Computed values

compound & space group & case & functional & remark & result & experiment \\
\hline
Al$_3$Au$_2$NiZrSc$_2$(010) slab & Amm2 & 18.7 Å thick film & MS1 & - & workfunction 3.75 eV & - \\
CoS2O6F2 & P-3 & - & rVV10 & without LO-TO splitting & maximum zone-center phonon frequency (no LO-TO splitting) 1133 1/cm & - \\
SrRu2O6 & P-31m & - & M08-HX & - & theoretical highest occupied to lowest unoccupied eigenvalue gap 2.477 eV & - \\
CoFe & P-6m2 & - & r²SCAN & - & density of states within about 0.4 eV of the Fermi energy 0.979 states/eV per atom; electron spin polarization in an energy window around E$_F$ -73.56 %; largest on-site spin moment 2.757 μB & CoFe (ordered CsCl type, Pm-3m): ordered moment 3.05 μB (for Fe, approximate) \\